{"formula": "clean Si(001)-(2×1) surface", "case": "reaction 2 P (top layer) → P2(g) + a dimer vacancy (desorption of a group V dimer) at the two atoms of one dimer (bare P and bare P), periodic surface cell, 2.36 nm²", "xc": "HSE06-D3(BJ)//r2SCAN+rVV10", "remark": "not checked against measurements; a spin crossing wasn't calculated; its electronic state is in doubt; no saddle was found", "reaction barrier [eV]": 5.57}
{"formula": "methylated a-SiO2 (SiOCH model) with 2.8 Si-CH3 and 1.4 OH per nm²", "case": "reaction CHO2* + H2 → HCOOH + H* at a full inhibitor layer of HCOOH (bound by HCOOH + OH* → CHO2* + H2O; 1.4 per nm²), simulation cell cross-section 1.45 nm²", "xc": "ωB97M-V//r2SCAN+rVV10", "remark": "r2SCAN+rVV10 missed its lab check on layers' densities and losses; one patch of a glass that a learned potential made; the slab may have a lower form", "barrier height measured from the adsorbed state [eV]": 2.03, "transition-state level, with the zero of energy at the separated reactants [eV]": 1.94, "energy change of reaction from isolated reactants to adsorbed products [eV]": 0.68, "overall reaction energy, separated reactants to separated products [eV]": 1.02, "energy required to desorb the gaseous product [eV]": 0.34}
{"formula": "clean (0001) facet of Ru", "case": "reaction CHO2* + H2 → HCOOH + H* at a full inhibitor layer of HCOOH (bound by HCOOH → CHO2* + ½ H2; 7.6 per nm²), simulation cell cross-section 1.57 nm²", "xc": "optB88-vdW//r2SCAN+rVV10", "remark": "r2SCAN+rVV10 missed its lab check on layers' densities and losses", "barrier height measured from the adsorbed state [eV]": 0.90, "transition-state level, with the zero of energy at the separated reactants [eV]": 0.72, "energy change of reaction from isolated reactants to adsorbed products [eV]": 0.60, "overall reaction energy, separated reactants to separated products [eV]": 1.02, "energy required to desorb the gaseous product [eV]": 0.43}
{"formula": "H-terminated Si(001)-(2×1) apart from the reaction site, with one subsurface Sn atom directly below the reaction site", "case": "reaction Cl* + H* → HCl(g) (recombinative desorption) at the two atoms of one dimer (Si-Cl and Si-H), periodic surface cell, 2.36 nm²", "xc": "rev-vdW-DF2//r2SCAN+rVV10", "remark": "r2SCAN+rVV10 missed its lab check on barriers; no saddle was found", "reaction barrier [eV]": 2.71}
{"formula": "Si0.5Ge0.5(100)-(2×1), with one H on each dimer atom", "case": "etch step (*Si)2(*SiH)GeH + Cl2(g) → (*Si)2GeHCl + *SiHCl (Cl2 breaking the Ge-Si dimer bond), one Ge at the site coordinated before the step to H at 1.54 Å and Si at 2.40, 2.41 and 2.44 Å, 1.22 nm² simulation cell", "xc": "RPBE//r2SCAN+rVV10", "remark": "r2SCAN+rVV10 missed its lab check on barriers; a lower path may exist; one random arrangement of the alloy", "barrier height measured from the adsorbed state [eV]": 0.33, "relative energy of the transition state, with the separated reactants as zero [eV]": 0.42, "Eb,rev [eV]": 2.75, "maximum energy climb along the reaction path, from any state to a later one [eV]": 0.42}
{"formula": "otherwise H-covered GaN(0001), strained by +1.5% in its plane", "case": "reaction NH3(g) + CH3* → NH2* + CH4(g) (exchange with a surface group; the molecule's H atom bonds to the surface group's C atom, and the rest of the molecule stays on the surface) at a surface Ga atom, H on three top atoms in four, a neighbouring Ga bears H, 1.08 nm² cell", "xc": "r2SCAN+rVV10", "remark": "not checked against measurements", "ΔE‡ (from the adsorbed state) [eV]": 1.50, "ΔE‡ measured from the infinitely separated reactants [eV]": -0.45, "reverse reaction barrier relative to the adsorbed product state [eV]": 0.24}
{"formula": "Ir(111) with 3.9×10¹⁴ Cl/cm² on its terrace", "case": "etch step *IrCl3 + *Cl → IrCl4(g) (the Ir is an adatom, and takes Cl from the terrace), 1.02 nm^2 surface supercell", "xc": "RPBE//r2SCAN+rVV10", "remark": "not checked against measurements", "activation energy Ea [eV]": 0.49, "activation energy of the reverse reaction, measured from the adsorbed products [eV]": 0.06}
{"formula": "Si(100)-(2×1), with one OH and one H on each dimer, and every OH on the same side of the row", "case": "reaction OH* + BuSH → SBu* + H2O (BuSH = butanethiol), 1.18 nm² cell", "xc": "rev-vdW-DF2//r2SCAN+rVV10", "remark": "r2SCAN+rVV10 missed its lab check on barriers", "barrier height measured from the adsorbed state [eV]": 0.99, "transition-state level, with the zero of energy at the separated reactants [eV]": 0.34}
{"formula": "(111)-oriented palladium with a clean surface", "case": "etch step NF3(g) → F (on 3 Pd) + NF2 (on 1 Pd) (NF3 breaking its N-F bond), 1.05 nm^2 surface supercell", "xc": "RPBE//r2SCAN+rVV10", "remark": "not checked against measurements; its electronic state is in doubt", "barrier height measured from the adsorbed state [eV]": 0.24, "relative energy of the transition state, with the separated reactants as zero [eV]": 0.59, "Eb,rev [eV]": 1.24, "maximum energy climb along the reaction path, from any state to a later one [eV]": 0.59}
{"formula": "m-ZrO2(-111) hydroxylated with 4.5 bridging OH nm⁻²", "case": "reaction O-H* + hexyne → O-(hexyne·H)* (hexyne = 3-hexyne), simulation cell cross-section 1.33 nm²", "xc": "rev-vdW-DF2//r2SCAN+rVV10", "remark": "r2SCAN+rVV10 missed its lab check on barriers; a lower path may exist", "barrier height measured from the adsorbed state [eV]": 1.10, "transition-state level, with the zero of energy at the separated reactants [eV]": 0.43}
{"formula": "uncovered AlN (10-10) crystal face", "case": "etch step CH3F(g) → CH3 (on 1 N) + F (on 1 Al) (CH3F breaking its C-F bond), supercell cross-section 0.93 nm²", "xc": "r2SCAN+rVV10", "remark": "not checked against measurements", "barrier height ΔE‡ above the adsorbed pre-reaction complex [eV]": 0.90, "transition-state energy minus the sum of the isolated reactant energies [eV]": -0.09, "Ea (reverse) [eV]": 3.71}
{"formula": "amorphous HfO2 with 6.7×10¹⁴ OH/cm²", "case": "reaction tBuCOOH → O2CtBu* + H* (by O-H scission; tBuCOOH = pivalic acid), simulation cell cross-section 1.19 nm²", "xc": "r2SCAN+rVV10", "remark": "this method missed its lab check on barriers; a lower path may exist; an unconfirmed saddle; one patch of a glass that a learned potential made; other bonds change too", "barrier height measured from the adsorbed state [eV]": 0.13, "transition-state level, with the zero of energy at the separated reactants [eV]": -1.44}